We ran r²SCAN on r²SCAN+rVV10 geometries on a surface Co atom (bonded to 9 Co, and to Cl of the adsorbate; level with the adsorbate-free surface's top heavy atom; one of 6 alike) beside reacted MoOCl4 (split into Cl2MoO (on Co) and 2 × Cl (on Co)) on pristine Co(0001) (surface coverage 1.19 nm⁻²) (remark: other products may be lower) and found that its Bader atomic charge q(Co) in the electronic ground state is 0.13 e, its final-state Bader charge of Co, including the core-hole charge is 0.01 e, its ground-state spin moment localized on Co is 1.85 μB, its m_spin at the Co site (core hole present) is 0.51 μB and its spread of the Co 2p3/2 initial-state shifts across like atoms (highest minus lowest) is 0.09 eV.

We ran r²SCAN on r²SCAN+rVV10 geometries on a surface Co atom (bonded to 7 Si, and to Ga of the adsorbate; 0.6 Å below the adsorbate-free surface's top heavy atom) beside reacted GaEt3 (split into C4H10Ga (on Co and Si) and C2H5 (on Si)) on bare CoSi2(111), ending in a Si-Co-Si trilayer (coverage 0.91 per nm²) (remark: other products may be lower) and found that its Bader atomic charge q(Co) in the electronic ground state is -1.12 e and its final-state Bader charge of Co, including the core-hole charge is -0.81 e.